Simulation summary

1. bare Mo(110) slab, surface Mo atom (bonded to H and 10 Mo, and to 2 C of the adsorbate; 0.1 Å above the adsorbate-free surface's top heavy atom) beside the adsorbed product of the step Et* → CH2=CH2* + H* (earlier: Et is adsorbed alone), at a coverage of 0.89/nm²: RPBE ΔSCF on r²SCAN+rVV10 geometries (remark: the product may have lower forms) BE(Mo 3d5/2) relative to the Fermi edge with single-line experimental calibration 227.86 eV, Mo 3d5/2 chemical shift referenced to the substrate's own Mo 3d5/2 line -0.03 eV